Compound, Theory, ΔE vs. initial structure [eV]
"Si: silicon with 2 B and 1 F added, and 1 Si removed, in charge state −1, structure a1487e", PBEsol, -1.48
"GaN: GaN with 1 Si added and 2 Ga removed, in charge state −2, structure 03f986", PBEsol, -0.60
"TiN: the TiN(001) surface with 3 Al added and 1 N removed, structure 70831b", PBEsol, -0.40
"SiO2: α-quartz with 1 B added, and 1 O and 1 Si removed, in charge state −1, structure 06de00", PBEsol, -0.95
"HfO2: monoclinic HfO2 with 3 C, 1 F and 1 H added, and 3 O removed, in charge state +2, structure b155f9", PBEsol, -0.36
"Ru: the Ru(0001) surface with 3 C and 1 O added, structure 9dfb0c", r2SCAN meta-GGA, -0.40
"Al2O3: α-Al2O3 with 1 C and 1 N added, and 1 Al and 2 O removed, structure 76c841", PBEsol, -1.00
"MgO: MgO with 2 B and 1 N added, and 1 Mg and 1 O removed, in charge state +1, structure eb0603", PBEsol, -0.43